Computed values

Crystal, Space group, Case, Theory, Result
C40 VSi2, P6422, "(0001) surface, 12.6 Å film", PBEsol, "near-Fermi-level density of states (DOS, window half-width ≈ 0.2 eV) 0.632 states/eV per atom; spin polarization near the Fermi level -4.88 %; largest local magnetic moment (spin contribution) 0.908 μB"
CrB-type nickel monoboride, -, -, BLYP, "near-Fermi-level density of states (DOS, window half-width ≈ 0.2 eV) 0.283 states/eV per atom; average Fermi velocity 4.787 10⁵ m/s"
Al2NiCo, Pmma, -, PBE, "near-Fermi-level density of states (DOS, window half-width ≈ 0.2 eV) 0.548 states/eV per atom"
WMo, Cmmm, -, r2SCAN+rVV10, "near-Fermi-level density of states (DOS, window half-width ≈ 0.2 eV) 0.482 states/eV per atom; average Fermi velocity 8.118 10⁵ m/s"
Ag2Mg, Cmcm, -, WC, "near-Fermi-level density of states (DOS, window half-width ≈ 0.2 eV) 0.324 states/eV per atom"
ZrCuSiAs, P4/nmm, "(100) surface, 7.3 Å film", WC, "near-Fermi-level density of states (DOS, window half-width ≈ 0.2 eV) 0.520 states/eV per atom"
TiSi (titanium monosilicide), Fm-3m, "(110) face, film thickness 5.3 Å", PBE, "near-Fermi-level density of states (DOS, window half-width ≈ 0.2 eV) 0.795 states/eV per atom"
Ga3Pt2, P-3m1, -, r²SCAN, "near-Fermi-level density of states (DOS, window half-width ≈ 0.2 eV) 0.227 states/eV per atom"